First-principles data

crystal	symmetry	functional	magnetic moment per atom [μB per atom]	experimental value
LiCu3	Cmmm	r2SCAN	0.00	-
Ag8MgZn15Ga8S32	I-4	r²SCANh	0.00	-
SiN2	Pa-3	r2SCAN	0.00	-
PuSn2	I41/amd	r2SCAN	0.00	-
ordered Mg0.5Cd0.5Se	Pmn21	r²SCAN+rVV10	0.00	-
ordered HgSe0.5S0.5	P-4m2	r²SCAN+rVV10	0.00	-
Th2TiO6	P212121	r²SCAN+U	0.00	-
Pd2PbBi	Cm	r2SCAN	0.00	-
IrPt	R-3m	r2SCAN	0.00	-
CrO2	Pnma	r²SCAN+U+rVV10	0.67	CrO2 (P42/mnm): saturation moment per atom = 0.67 μB (approximate)
MnAu4	I4/m	r2SCAN	0.87	saturation moment per atom = 0.83 μB (macroscopic magnetization)
Na2Ni3O5	P-1	r²SCAN+U	0.00	-
M'-YTaO4	P2/c	r²SCAN+rVV10	0.00	-
ReP3	Pnma	r²SCAN+rVV10	0.00	-
Sc5Sn	Cmcm	r2SCAN	0.43	-
Na2PtS2	Cmc21	optB86b-vdW	0.00	-